Compound; Case; Functional; Remark; Tilt of the tails from the surface normal [degrees]
pristine AlN(10-10); ordered monolayer of the carboxylic acid C12H22O2 (R-COOH → RCOO* + H*, R = undec-10-enyl, H* on a surface anion), 3.24 molecules per nm², 1 per cell; rev-vdW-DF2; "this kind of calculation missed its lab check; such tilts were far too large"; 53
bare α-Al2O3(1-102); ordered monolayer of the sulfonic acid C12H26O3S (R-SO3H → RSO3* + H*, R = dodecyl, H* on a surface anion), 4.11 molecules per nm², 1 per cell; rev-vdW-DF2; "this kind of calculation missed its lab check; such tilts were far too large"; 42
clean anatase TiO2(101) surface; ordered monolayer of the thiol C6H5F9S (R-SH → RS* + H*, R = 1H,1H,2H,2H-perfluorohexyl, H* on a surface anion), 2.58 molecules per nm², 1 per cell; rev-vdW-DF2; "this kind of calculation missed its lab check; such tilts were far too large; protons moved, so the layer isn't quite the equation's product"; 57
Al(111) (clean surface); ordered monolayer of the amine C10H6F17N (R-NH2 → RNH2*, R = 1H,1H,2H,2H-perfluorodecyl), 2.42 molecules per nm², 1 per cell; rev-vdW-DF2; "this kind of calculation missed its lab check; such tilts were far too large"; 56
Ir(111) (clean surface); ordered monolayer of the carboxylic acid C7H5F9O2 (R-COOH → RCOO* + ½ H2, R = 1H,1H,2H,2H-perfluorohexyl), 2.24 molecules per nm², 1 per cell; rev-vdW-DF2; "this kind of calculation missed its lab check; such tilts were far too large"; 65
bare tetragonal SrTiO3(001), TiO2-ended; ordered monolayer of the thiol C4H10S (R-SH → RS* + H*, R = butyl, H* on a surface anion), 3.3 molecules per nm², 1 per cell; rev-vdW-DF2; "this kind of calculation missed its lab check; such tilts were far too large"; 42
Nb(110) (clean surface); ordered monolayer of the thiol C10H5F17S (R-SH → RS* + ½ H2, R = 1H,1H,2H,2H-perfluorodecyl), 2.61 molecules per nm², 1 per cell; rev-vdW-DF2; "this kind of calculation missed its lab check; such tilts were far too large"; 47
Re(0001) (clean surface); ordered monolayer of the phosphonic acid C12H27O3P (R-PO(OH)2 → RPO3H* + ½ H2, R = dodecyl), 3.81 molecules per nm², 1 per cell; rev-vdW-DF2; "this kind of calculation missed its lab check; such tilts were far too large"; 49